r²SCAN gives HfSe (I41md) a lowest optical phonon at the zone centre (negative if imaginary) of 109.3 cm⁻¹.
r²SCAN gives PbSi7C2Ge6 (Imm2) (+1.6% uniaxial strain along [001]) a lowest optical phonon at the zone centre (negative if imaginary) of 36.60 cm⁻¹.
SevenNet-0 (machine-learned potential) predicts that Pd$_2$RhIn$_3$ (P-3m1, no. 164) has a lowest optical phonon at the zone centre (negative if imaginary) of 61.43 cm⁻¹.
PBEsol gives In$_4$PAs$_2$Sb (P-42m, no. 111) a lowest optical phonon at the zone centre (negative if imaginary) of 45.98 cm⁻¹, a mean lattice thermal conductivity at 300 K of 13.82 W/(m K), a lattice thermal conductivity across the c axis at 300 K of 13.47 W/(m K) and a mean lattice thermal conductivity at 300 K with a single isotope of each element of 13.85 W/(m K).
HSE06 predicts that rutile stannic oxide (P4$_2$/mnm, no. 136) ((100) in-plane biaxial strain of -0.75%) has a lowest optical phonon at the zone centre (negative if imaginary) of 125.7 cm⁻¹.
r²SCAN gives InGa$_6$As$_4$Sb$_3$ (Cm, no. 8) a lowest optical phonon at the zone centre (negative if imaginary) of 40.60 cm⁻¹.
HSE06 predicts that YAg$_2$Zn$_2$ (I4/mmm, no. 139) ((110) in-plane biaxial strain of +1.2%) has a lowest optical phonon at the zone centre (negative if imaginary) of 85.03 cm⁻¹.
MACE-MPA-0 (machine-learned potential) predicts that Cu$_2$SnSiP$_4$ (I-4, no. 82) has a lowest optical phonon at the zone centre (negative if imaginary) of 80.74 cm⁻¹.